Calculated properties

[PET-MAD-S 1.6 (machine-learned potential)] Zr2CN (P-3m1): volume = 13 Å3/atom
[GGA-PBE] ordered LiTa0.5Nb0.5O3 (R3), +3% uniaxial strain along [0001], other dimensions held (remark: doubtful): electron band mass = 1.47 m_e